Calculated properties

crystal, symmetry, system, method, remark, defect formation energy [eV]
SnGe3Si12, "P1, triclinic", "neutral interstitial Cu, 32-atom supercell, elemental reference states", GGA-PBE, doubtful: it includes the strain energy of another functional's geometry, 1.45